According to r²SCAN, a regular Si-Si bond with added 2 H near the interface of SiO2 on Si(001) (0.2 Å into the amorphous SiO2 from interface 2) (remark: one site in one model; not checked against measurements) has a binding energy (positive if bound) relative to 2 separate atoms of interstitial H 7.1 Å into the Si (Fermi level at the VBM of Si) of 1.70 eV, a binding energy (positive if bound) relative to 2 separate atoms of interstitial H 7.1 Å into the Si (Fermi level at mid-gap of Si) of 2.46 eV and a binding energy (positive if bound) relative to 2 separate atoms of interstitial H 7.1 Å into the Si (Fermi level at the CBM of Si) of 2.49 eV.